Computed values

Within r2SCAN meta-GGA, the L12 AgAu3(111) surface (4.7 Å thick film) is found to have an average distance from each atom to its closest neighbor of 2.906 angstrom, a distance between the top and bottom atomic planes of the slab of 2.452 angstrom and a min. internuclear distance of 2.904 angstrom.
The (010) surface of Pt2GeSi (space group P21/m) (7.3 Å film) was studied in DFT (PBEsol), where its average distance from each atom to its closest neighbor equals 2.394 angstrom, its distance between the top and bottom atomic planes of the slab equals 5.886 angstrom and its min. internuclear distance equals 2.346 angstrom.
the ordered ZnSe0.5Te0.5(11-20) surface (space group P3m1) (6.2 Å thick film) was studied in DFT (PBEsol), where its average distance from each atom to its closest neighbor equals 2.443 angstrom, its distance between the top and bottom atomic planes of the slab equals 4.670 angstrom and its min. internuclear distance equals 2.369 angstrom.
the Bi2O2Te(101) surface (space group I4/mmm) (11.5 Å thick film) was studied in DFT (PBE), where its average distance from each atom to its closest neighbor equals 2.429 angstrom, its distance between the top and bottom atomic planes of the slab equals 9.843 angstrom and its min. internuclear distance equals 2.196 angstrom.